Compound; Case; Theory; Remark; Thermochemical reaction threshold ΔE(0 K) [eV]
gas-phase dissociative electron attachment e⁻ + ZnCl(dmae) → Zn(dmae)⁻ (rearranged) + Cl; dmae: 2-dimethylaminoethoxo; PBE0-D3(BJ)//ωB97X-D3(BJ); not checked against measurements; 3.47
gas-phase EI fragmentation C₂F₅I + e⁻ → [C₂F₅]⁺ + I + 2e⁻; parent molecule: pentafluoroiodoethane; ωB97M-V//ωB97X-D3(BJ); -; 11.33
gas-phase ion-pair formation e⁻ + SnF4(NCMe) → SnF4⁻ + MeCN⁺ + e⁻; NCMe: acetonitrile; r2SCAN-D4//ωB97X-D3(BJ); not checked against measurements; 9.94
gas-phase ion-pair formation e⁻ + BMe2(OSiMe3) → BMe2⁺ + OSiMe3⁻ + e⁻; -; ωB97M-V//ωB97X-D3(BJ); not checked against measurements; 9.44
gas-phase dissociative ionization e⁻ + NbO(OMe) → Nb(OMe) + O⁺ + 2 e⁻; -; PBE0-D3(BJ)//ωB97X-D3(BJ); not checked against measurements; 21.09
gas-phase ion-pair formation e⁻ + SiF(NHMe) → SiF⁻ + NHMe⁺ (rearranged) + e⁻; -; PBE0-D3(BJ)//ωB97X-D3(BJ); not checked against measurements; 9.40
gas-phase negative ion formation via e⁻ + AuI₂ → AuI + I⁻; -; CCSD(T)//ωB97X-D3(BJ); "not checked against measurements; includes a large, rough spin-orbit shift"; -1.17
the gas-phase dissociative ionization e⁻ + SnH2Br → SnH2⁺ (as loosely held pieces) + Br + 2 e⁻; -; r2SCAN-D4//ωB97X-D3(BJ); not checked against measurements; 10.37
gas-phase dissociative electron attachment e⁻ + AlMe2(OCH2CF3) → AlMe(OCH2CF3)⁻ + CH3; -; B2GP-PLYP-D3(BJ)//ωB97X-D3(BJ); not checked against measurements; 2.10
gas-phase dissociative ionization e⁻ + RhCp(chd) → Rh(chd) + Cp⁺ + 2 e⁻; chd: 1,3-cyclohexadiene; B2GP-PLYP-D3(BJ)//ωB97X-D3(BJ); not checked against measurements; 13.15
SnCl⁻ formation through loss of neutral OH in DEA to gaseous SnCl(OH); -; PBE0-D3(BJ)//ωB97X-D3(BJ); not checked against measurements; 2.50
gas-phase NH₂⁺ formation via e⁻ + WCl₂(NH₂) → WCl₂ + NH₂⁺ + 2e⁻; -; r2SCAN-D4//ωB97X-D3(BJ); "not checked against measurements; a ground state's spin is unsure"; 15.29
the gas-phase dissociative electron attachment e⁻ + Ir(acac)(CO) → Ir(acac)⁻ + CO; acac: acetylacetonato; PBE0-D3(BJ)//ωB97X-D3(BJ); "not checked against measurements; a ground state's spin is unsure"; 2.59
gas-phase dissociative ionization e⁻ + GeMe(OH) → Ge(OH) + CH3⁺ + 2 e⁻; -; ωB97M-V//ωB97X-D3(BJ); not checked against measurements; 12.52
gas-phase negative ion formation via e⁻ + SeOCl₂ → SeOCl + Cl⁻; -; PBE0-D3(BJ)//ωB97X-D3(BJ); not checked against measurements; -1.30
O atom elimination from VO(NH₂) upon gas-phase electron capture to leave the V(NH₂)⁻ anion; -; CCSD(T)//ωB97X-D3(BJ); "not checked against measurements; some of this molecule's thresholds have a large triples correction"; 5.80
gas-phase electron-impact dissociative ionization SiO + e⁻ → Si⁺ + O + 2e⁻; -; PBE0-D3(BJ)//ωB97X-D3(BJ); not checked against measurements; 16.02
gas-phase dissociative electron attachment e⁻ + Ta(iPr)Cl4 → Ta(iPr)Cl3⁻ + Cl; -; ωB97M-V//ωB97X-D3(BJ); not checked against measurements; 2.32
the gas-phase dissociative ionization e⁻ + InCl(OH)2 → In(OH)2⁺ + Cl + 2 e⁻; -; PBE0-D3(BJ)//ωB97X-D3(BJ); not checked against measurements; 11.41
gas-phase dissociative ionization e⁻ + B(allyl)Me2 → B(allyl)Me⁺ + CH3 + 2 e⁻; -; ωB97M-V//ωB97X-D3(BJ); not checked against measurements; 10.29
gas-phase dissociative ionization e⁻ + EtCOMe → CH3CH2C(O)CH2⁺ (rearranged) + H + 2 e⁻; parent molecule: 2-butanone; ωB97M-V//ωB97X-D3(BJ); -; 10.68
electron-induced loss of a singly charged chlorine cation from gas-phase AlCl₃ leaving neutral AlCl₂ and 2 free electrons; -; r2SCAN-D4//ωB97X-D3(BJ); not checked against measurements; 17.89
gas-phase negative ion formation via e⁻ + ReO₃Cl → ReO₂Cl + O⁻; -; r2SCAN-D4//ωB97X-D3(BJ); not checked against measurements; 4.91
gas-phase dissociative electron attachment e⁻ + c-C4H3F5 → C4H2F5 (SMILES FC1[CH]C(F)(F)C1(F)F) + H⁻; parent molecule: 1,1,2,2,3-pentafluorocyclobutane; r2SCAN-D4//ωB97X-D3(BJ); not checked against measurements; 3.47
gas-phase dissociative ionization e⁻ + ZnCl(hmds) → ZnCl + hmds⁺ (rearranged) + 2 e⁻; hmds: bis(trimethylsilyl)amido; ωB97M-V//ωB97X-D3(BJ); not checked against measurements; 9.50
gas-phase dissociative ionization e⁻ + InBr3(PMe3) → InBr2(PMe3)⁺ + Br + 2 e⁻; -; r2SCAN-D4//ωB97X-D3(BJ); not checked against measurements; 9.74
the gas-phase dissociative ionization e⁻ + SiH3(nPr) → SiH3⁺ + nPr + 2 e⁻; -; PBE0-D3(BJ)//ωB97X-D3(BJ); not checked against measurements; 11.67
gas-phase electron-impact dissociative ionization ZnO + e⁻ → Zn⁺ + O + 2e⁻; -; r2SCAN-D4//ωB97X-D3(BJ); "not checked against measurements; the neutral has a lower form"; 10.89
gas-phase EI fragmentation HfI₂ + e⁻ → [HfI]⁺ + I + 2e⁻; -; CCSD(T)//ωB97X-D3(BJ); "not checked against measurements; includes a large, rough spin-orbit shift"; 10.57
gas-phase dissociative ionization e⁻ + B(O)Me → BMe + O⁺ + 2 e⁻; -; ωB97M-V//ωB97X-D3(BJ); "not checked against measurements; unsure, as CCSD(T) disagrees"; 23.01
the gas-phase dissociative electron attachment e⁻ + GeMe2(CF3) → GeMe2⁻ + CF3; -; B2GP-PLYP-D3(BJ)//ωB97X-D3(BJ); not checked against measurements; 1.62
gas-phase dissociative ionization e⁻ + Ga(NMe2)3 → Ga(NMe2)2⁺ + NMe2 + 2 e⁻; -; r2SCAN-D4//ωB97X-D3(BJ); not checked against measurements; 9.17